DFT results

We ran optPBE-vdW on orthorhombic Ta4CdC2P (Amm2, No. 38) and found that its density of electronic states g(E) within roughly 0.4 eV on either side of the Fermi level is 0.314 states/eV per atom.
When a (110)-cut slab of Ti2TaIr (thickness ≈ 9 Å, Co substituted for the outermost Ir) is calculated with GAM, the computed Eg is 0.0 eV.
When the tetragonal TaNb2W3(110) surface (P4/mmm, No. 123) (4.5 Å thick film) is calculated with LDA, the density of electronic states g(E) within roughly 0.2 eV on either side of the Fermi level is 1.272 states/eV per atom.
When orthorhombic AgCu2GaS4 (Pmn21, No. 31) is calculated with PBEsol, the density of electronic states g(E) within roughly 0.4 eV on either side of the Fermi level is 0.616 states/eV per atom.
When a neutral Zn vacancy (site 2 of 6) in Zn6S5Se (Pm) (24-atom cell, from the pure elements) is calculated with PBEsol, the E_f is 3.7 eV.
When the tetragonal RhCo(101) surface (P4/mmm, No. 123) (10.5 Å thick film) is calculated with HISS, the WF is 4.7 eV.
When CdGaSbTe (R3m) is calculated with PET-OMAD-S (machine-learned potential), the elastic stiffness constant C44 is 18.29 GPa, the polycrystalline Poisson's ratio ν (Hill average) is 0.284, the longitudinal sound velocity vl (polycrystalline) is 3.473 km/s, the vt (polycrystal) is 1.906 km/s and the ΘD (elastic) is 200.9 K.
We ran PET-MAD-S 1.6 (machine-learned potential) on the monoclinic K2HOBr(100) surface (P21/m, No. 11) (19.0 Å thick film) and found that its γ_surf is 0.2 J m⁻².
When the (001) surface of Sc2SbSe (Pnma) (6.7 Å film) is calculated with r2SCAN, the WF is 2.1 eV.
We ran PBEsol on orthorhombic MnSiGe (Fmm2, No. 42) and found that its net spin moment is 0.3 μ_B/atom.
When a neutral Ge-site vacancy (site 1 of 2) in a sheet of ordered Sn0.5Ge0.5Se (32 atoms per supercell) is calculated with HISS, the maximum local spin moment is 0.355 Bohr magnetons.
When a neutral Sc-on-Co antisite in Sc3CoAu2 (P4/mmm) (24-atom cell) is calculated with PBEsol, the density of electronic states g(E) within roughly 0.4 eV on either side of the Fermi level is 0.840 states/eV per atom, the total spin magnetic moment of the cell is 0.000 Bohr magnetons and the maximum local spin moment is 0.000 Bohr magnetons.